| compound | space group | system | theory | result |
|---|---|---|---|---|
| C6H4BrAsO2 | P1, #1 | P = 2 GPa | HSE06+BSE | Eb^exc of the direct-exciton ground state 1.205 eV; lowest bright exciton energy 2.476 eV |
| AgHgO2PS2 | C2, #5 | - | G0W0+BSE | Eb^exc of the direct-exciton ground state 0.371 eV; lowest bright exciton energy 3.109 eV; BSE refractive index at 589 nm 2.310 |
| CuNbO3 | R-3, #148 | - | G0W0+BSE | Eb^exc of the direct-exciton ground state 0.287 eV; lowest bright exciton energy 2.067 eV; strong-absorption onset (α = 10 μm⁻¹) 1.962 eV |
| germyl chloride | Cmc21, #36 | (001)-plane biaxial strain: -1% | HSE06+BSE | Eb^exc of the direct-exciton ground state 1.496 eV; lowest bright exciton energy 4.767 eV; BSE refractive index at 589 nm 1.798 |